Computed values

Within PBEsol+U+SOC, barium iron zinc oxide (Ba₃Fe₂ZnO₉) (No. 164) is found to have a near-Fermi-level density of states (DOS, window half-width ≈ 0.4 eV) of 0.552 states/eV per atom, a largest local spin magnetic moment μ_spin of 3.616 μB and a largest absolute orbital contribution to an atom's magnetic moment of 0.020 μB.
The Ti_Cr defect in yttrium chromium oxide (YCr₂O₆) (No. 162) (substitution level 1/6) was studied in DFT-PBEsol, where its near-Fermi-level density of states (DOS, window half-width ≈ 0.4 eV) equals 0.421 states/eV per atom, its spin polarisation of the electronic states near the Fermi level equals 99.80 %, its total spin moment per cell equals 7 μB and its largest local spin magnetic moment μ_spin equals 1.363 μB.
Within r²SCAN+D3(BJ), ordered Al₁.₅In₀.₅Cu (No. 42) is found to have a near-Fermi-level density of states (DOS, window half-width ≈ 0.4 eV) of 0.325 states/eV per atom.
Within DFT-PBEsol, Co substituting for Ni (4-fold site) in Y2RhNi3Ga4 (C222) (1 in 9) is found to have a near-Fermi-level density of states (DOS, window half-width ≈ 0.4 eV) of 0.613 states/eV per atom.
Within r²SCAN+SOC, the neutral Vac_Hf defect in hafnium zirconium molybdenum nitride (HfZr₂MoN₄) (No. 156) (32 atoms/cell) is found to have a near-Fermi-level density of states (DOS, window half-width ≈ 0.4 eV) of 0.412 states/eV per atom.
The neutral Vac_Pt defect in intermetallic MnPt₂Cu₅ (No. 55) (32 atoms/cell) was studied in r²SCAN+rVV10, where its near-Fermi-level density of states (DOS, window half-width ≈ 0.4 eV) equals 0.305 states/eV per atom, its total spin moment per cell equals 0.057 μB and its largest local spin magnetic moment μ_spin equals 4.120 μB.
Within r²SCAN+rVV10, tungsten digermanide (No. 139) is found to have a near-Fermi-level density of states (DOS, window half-width ≈ 0.4 eV) of 0.221 states/eV per atom.
The neutral Vac_Sc defect (next to 1 Al, 7 Mg and 6 Sc) in intermetallic Mg₅Sc₆Al (No. 65) (36 atoms/cell) was studied in DFT-PBEsol, where its near-Fermi-level density of states (DOS, window half-width ≈ 0.4 eV) equals 1.018 states/eV per atom.
Within vdW-DF3-opt2, the Au_Cu defect (next to 12 Cu) in intermetallic AgCu₄ (No. 139) (substitution level 1/20) is found to have a near-Fermi-level density of states (DOS, window half-width ≈ 0.4 eV) of 0.278 states/eV per atom.
Within HSE06+D3(BJ), the neutral Ta_Sn defect (site 2 of 2) in Ta₂Sn₂S₇Se (No. 156) (48 atoms/cell) is found to have a near-Fermi-level density of states (DOS, window half-width ≈ 0.4 eV) of 0.293 states/eV per atom.
Within DFT-PBEsol, intermetallic Ru₄Co₇Ni (No. 156) is found to have a near-Fermi-level density of states (DOS, window half-width ≈ 0.4 eV) of 1.161 states/eV per atom, a spin polarisation of the electronic states near the Fermi level of -17.11 % and a largest local spin magnetic moment μ_spin of 1.726 μB.
The neutral Siᵢ defect in ZrNbSi₂As₂ (No. 99) (24 atoms/cell) was studied in DFT-PBEsol, where its near-Fermi-level density of states (DOS, window half-width ≈ 0.4 eV) equals 0.321 states/eV per atom.
intermetallic HfRuPdGa (No. 119) was studied in r²SCAN+SOC, where its near-Fermi-level density of states (DOS, window half-width ≈ 0.4 eV) equals 0.293 states/eV per atom.
intermetallic BaIn₆AlGa (No. 99) was studied in DFT-HSE06, where its near-Fermi-level density of states (DOS, window half-width ≈ 0.4 eV) equals 0.419 states/eV per atom.
calcium hafnium niobium nitride (Ca₄HfNb₃N₈) (No. 166) was studied in r²SCAN+SOC, where its near-Fermi-level density of states (DOS, window half-width ≈ 0.4 eV) equals 0.295 states/eV per atom.
Cu substituting for Ga (site 1 of 2) in Fe2GaAl (Pm-3m) (1 in 8) was studied in DFT-r2SCAN, where its near-Fermi-level density of states (DOS, window half-width ≈ 0.4 eV) equals 0.960 states/eV per atom, its spin polarisation of the electronic states near the Fermi level equals -67.24 %, its total spin moment per cell equals 35.92 μB and its largest local spin magnetic moment μ_spin equals 2.604 μB.
The As_Nb defect in A15 Nb₃Te (8.33% As doping) was studied in DFT-HSE06, where its near-Fermi-level density of states (DOS, window half-width ≈ 0.4 eV) equals 0.427 states/eV per atom.
Within r²SCAN+rVV10, the neutral Pt_In defect in intermetallic V₆PtIn (No. 200) (32 atoms/cell) is found to have a near-Fermi-level density of states (DOS, window half-width ≈ 0.4 eV) of 1.132 states/eV per atom.
Within HISS, the Sn_Ga defect in D03 Fe₃Ga (25% Sn doping) (remark: doubtful: the cells may be in different spin or electronic states, so their differences needn't come from the stated change) is found to have a near-Fermi-level density of states (DOS, window half-width ≈ 0.4 eV) of 0.389 states/eV per atom, a spin polarisation of the electronic states near the Fermi level of -39.66 %, a total spin moment per cell of 33.94 μB and a largest local spin magnetic moment μ_spin of 3.318 μB.
Within DFT-PBEsol, vanadium tungsten molybdenum sulfide (V₂WMoS₈) (No. 187) is found to have a near-Fermi-level density of states (DOS, window half-width ≈ 0.4 eV) of 0.279 states/eV per atom, a spin polarisation of the electronic states near the Fermi level of -21.11 % and a largest local spin magnetic moment μ_spin of 0.889 μB.
titanium cobalt germanide (Ti₄Co₇Ge₆) (No. 229) was studied in WC, where its near-Fermi-level density of states (DOS, window half-width ≈ 0.4 eV) equals 0.762 states/eV per atom.
Within DFT-PBEsol, the neutral Bi_In defect in intermetallic Pt₉In₂Bi (No. 123) (24 atoms/cell) is found to have a near-Fermi-level density of states (DOS, window half-width ≈ 0.4 eV) of 0.476 states/eV per atom.
yttrium ruthenium germanide (YRu₂Ge₂) (No. 139) was studied in DFT-HSE06, where its near-Fermi-level density of states (DOS, window half-width ≈ 0.4 eV) equals 0.362 states/eV per atom.
Within r²SCAN+SOC, intermetallic Pd₇Ag₅ (No. 25) is found to have a near-Fermi-level density of states (DOS, window half-width ≈ 0.4 eV) of 0.753 states/eV per atom.
Within vdW-DF-C09, Ba substituting for La (site 2 of 2) in La3Y12Sc (P4/mmm) (1 in 6) is found to have a near-Fermi-level density of states (DOS, window half-width ≈ 0.4 eV) of 1.536 states/eV per atom.
Within GAM, MgZrCu4 (F-43m) is found to have a near-Fermi-level density of states (DOS, window half-width ≈ 0.4 eV) of 0.488 states/eV per atom.
The Bi_Se defect in Y₄SiAs₂Se (No. 119) (substitution level 1/8) was studied in r²SCAN+SOC, where its near-Fermi-level density of states (DOS, window half-width ≈ 0.4 eV) equals 0.214 states/eV per atom.
The neutral Vac_Al defect in intermetallic ScCu₉Al₂ (No. 12) (36 atoms/cell) was studied in r²SCAN+D3(BJ)-ATM, where its near-Fermi-level density of states (DOS, window half-width ≈ 0.4 eV) equals 0.437 states/eV per atom.
Within AM05, HfAgGe2 (P4/nmm) is found to have a near-Fermi-level density of states (DOS, window half-width ≈ 0.4 eV) of 0.382 states/eV per atom.
Within DFT-PBEsol, the Si_P defect (site 4 of 6) in AlB₂P₃ (No. 156) (substitution level 1/18) is found to have a near-Fermi-level density of states (DOS, window half-width ≈ 0.4 eV) of 0.161 states/eV per atom.
Pt2NiAl3 (R3m) was studied in AM05, where its near-Fermi-level density of states (DOS, window half-width ≈ 0.4 eV) equals 0.517 states/eV per atom.
The Al_Si defect in iron silicide (Fe₅Si) (No. 164) (substitution level 1/6) was studied in GAM, where its near-Fermi-level density of states (DOS, window half-width ≈ 0.4 eV) equals 0.683 states/eV per atom, its spin polarisation of the electronic states near the Fermi level equals -39.82 %, its total spin moment per cell equals 71.71 μB and its largest local spin magnetic moment μ_spin equals 2.585 μB.